Computed values

BaCaPbBi (Pmmm) was studied in DFT-PBEsol, where its E_f equals -0.66 eV per atom. Within OFR2, orthorhombic MgIrZn (Amm2) (remark: doubtful: it includes the strain energy of another functional's geometry) is found to have an E_f of -0.32 eV per atom. Sr2SiO4 (P21/m) was studied in PBEsol+D3(BJ) (remark: doubtful: it includes the strain energy of another functional's geometry), where its E_f equals -3.09 eV per atom. When Sr2SiO4 (phase not stated) is measured, the formation enthalpy is -2304.5 kJ/mol, or -3.4121 eV/atom (298 K). Within DFT-PBEsol, cubic Ba2Sb (Fm-3m) is found to have an E_f of -0.88 eV per atom. Within DFT-PBEsol, BeHg2O3 (Imm2) is found to have an E_f of -0.97 eV per atom. C15 SrPd2 was studied in DFT-HSE06 (remark: doubtful: it includes the strain energy of another functional's geometry), where its E_f equals -0.76 eV per atom. monoclinic Sc3Co6ZnIn2 (C2/m) was studied in DFT (LDA) (remark: doubtful: it includes the strain energy of another functional's geometry), where its E_f equals -0.22 eV per atom. Within SevenNet-0 (machine-learned potential), hexagonal SrCo3AlGa (P63/mmc) is found to have an E_f of -0.20 eV per atom. orthorhombic Rb2AuCl (Cmcm) was studied in DFT-r2SCAN, where its E_f equals -1.27 eV per atom. Within PET-OMat-S (machine-learned potential), tetragonal AgCuCdGeSe4 (I-4) is found to have an E_f of -0.32 eV per atom. Within DFT-r2SCAN, Y2SSe2 (Immm) is found to have an E_f of -2.26 eV per atom. Within DFT-HSE06, MoCu (Amm2) (remark: doubtful: it includes the strain energy of another functional's geometry) is found to have an E_f of 0.38 eV per atom. cubic Cu3PTe4 (P-43m) was studied in SG4, where its E_f equals 0.07 eV per atom. Within MACE-MPA-0 (machine-learned potential), MgHfCu4Zn2 (P4/mmm) is found to have an E_f of -0.13 eV per atom. Within rVV10, Hf2TeSeS8 (P-1) is found to have an E_f of -0.79 eV per atom. monoclinic Ba2Bi2O2S3 (C2/m) was studied in optB86b-vdW (remark: doubtful: it includes the strain energy of another functional's geometry), where its E_f equals -1.73 eV per atom. Within DFT-HSE06, TiNiPd2 (P4/mmm) is found to have an E_f of -0.61 eV per atom. tetragonal BaRh2Sb2 (I4/mmm) was studied in DFT-HSE06, where its E_f equals -0.85 eV per atom. orthorhombic Al4P2AsSb (Amm2) was studied in DFT-r2SCAN, where its E_f equals -0.54 eV per atom. monoclinic InGaV2O8 (C2/m) was studied in N12, where its E_f equals -2.04 eV per atom. orthorhombic LaMoN3 (Pmc21) was studied in DFT-HSE06, where its E_f equals -0.90 eV per atom. Within DFT-HSE06, ZrVGa (I4/mmm) is found to have an E_f of -0.45 eV per atom. Within OFR2, hexagonal V2Pt3Ir3 (P-6m2) (remark: doubtful: it includes the strain energy of another functional's geometry) is found to have an E_f of -0.45 eV per atom. monoclinic SrCuLaSe3 (P21/m) was studied in DFT-r2SCAN, where its E_f equals -1.81 eV per atom. Within DFT (LDA), RbS3Br (R3m) is found to have an E_f of -0.49 eV per atom. trigonal Ag2RhO2F (P-3m1) was studied in DFT-PBEsol, where its E_f equals -0.57 eV per atom. Within DFT (LDA), ScMoSnN (P-6m2) (remark: doubtful: it includes the strain energy of another functional's geometry) is found to have an E_f of -0.97 eV per atom. orthorhombic Na2Ag2TiS4 (C222) was studied in DFT-r2SCAN, where its E_f equals -1.00 eV per atom. tetragonal In4BiSb2Se (I-42m) was studied in GAM, where its E_f equals -0.07 eV per atom. Ga2B4N3P3 (C222) was studied in DFT-r2SCAN, where its E_f equals -0.29 eV per atom. Pt2CuAl (Cmmm) was studied in DFT-r2SCAN, where its E_f equals -0.72 eV per atom. Within DFT-r2SCAN, In3GaP3Sb (Pmm2) is found to have an E_f of -0.31 eV per atom.